First-principles data

Crystal, Space group, Case, Method, Remark, Result
AlBNP, C2/m, at 5 GPa, LDA, -, hole mass (harmonic mean over directions) 0.553 m_e
titanium platinum indium antimonide Ti2Pt2InSb, I-42d, "(001)-plane biaxial strain: +2.4%, cell clamped out of plane", r2SCAN, -, "hole mass (harmonic mean over directions) 0.799 m_e; energy relative to the unstrained cell 21.27 meV/atom; mean in-plane stress, positive in tension 6.962 GPa"
potassium zinc sulfide K2ZnS2, Ibam, -, r2SCAN, -, hole mass (harmonic mean over directions) 1.440 m_e
Zn4Pb6Se2TeS7, Pm, -, PBEsol, -, hole mass (harmonic mean over directions) 0.558 m_e
aluminum niobium oxide Al3NbO7, Pnma, -, PBEsol, -, hole mass (harmonic mean over directions) 3.384 m_e
cadmium bismuth sulfide CdBi2S4, R-3m, +1.5% strain applied along the [1-100] axis, PBEsol+D3(BJ), -, "hole mass (harmonic mean over directions) 0.340 m_e; energy relative to the unstrained cell 1.253 meV/atom; uniaxial stress, positive in tension 1.185 GPa"
Ag2MgSiTe4, I-42m, -, r2SCAN, -, hole mass (harmonic mean over directions) 0.281 m_e
Li5PO, P4/mmm, -, vdW-DF3-opt2, -, hole mass (harmonic mean over directions) 0.392 m_e
C30H12O4, P-1, 8 GPa, rVV10, -, hole mass (harmonic mean over directions) 0.924 m_e
C4H3F2N, Pbca, -, LDA, doubtful, hole mass (harmonic mean over directions) 2.502 m_e
Pb4SSe3, C2/m, -, TASK, doubtful, hole mass (harmonic mean over directions) 0.167 m_e
C14H4Br10, P-1, 3 GPa, r2SCAN+D3(BJ), -, hole mass (harmonic mean over directions) 2.035 m_e
zinc tin telluride Zn2SnTe4, I-42m, -, r2SCAN, -, hole mass (harmonic mean over directions) 0.276 m_e
C6H8As2, P21/c, -, TASK, -, hole mass (harmonic mean over directions) 0.472 m_e
Ge2Sn3ZnO6, P4mm, at 0.5 GPa, rVV10, -, hole mass (harmonic mean over directions) 1.336 m_e
PtSnSe3, C2/m, +5.4% shear strain between [100] and [010], r2SCAN+rVV10, -, hole mass (harmonic mean over directions) 0.869 m_e; energy relative to the unstrained cell 1.477 meV/atom; shear stress 0.326 GPa
Cs2H2Te, C2/c, (010)-plane biaxial strain: +1%, MS-PBEl, doubtful, hole mass (harmonic mean over directions) 2.643 m_e
C4H10, P21/c, -2.4% biaxial strain in the (001) plane, HSE06+D3, doubtful: two programs disagree under rVV10, hole mass (harmonic mean over directions) 2.939 m_e
silver phosphide Ag3P11, Cm, "(001)-plane biaxial strain: -4.5%, cell clamped out of plane", SCAN, -, hole mass (harmonic mean over directions) 0.316 m_e
GaSiSbN4, R3, -, PBEsol, -, hole mass (harmonic mean over directions) 1.456 m_e
lead silver tin sulfide PbAg2SnS4, I222, -, MGGAC, -, hole mass (harmonic mean over directions) 0.488 m_e
Ga2Zn3CdAg2S8, P1, 4 GPa, PBEsol, -, hole mass (harmonic mean over directions) 0.448 m_e
SnPb4Se3Te2, R-3m, -, optB88-vdW, doubtful, hole mass (harmonic mean over directions) 0.106 m_e
cesium potassium yttrium bromide Cs2KYBr6, Fm-3m, "(001)-plane biaxial strain: +3.6%, cell clamped out of plane", HSE06, doubtful, hole mass (harmonic mean over directions) 2.132 m_e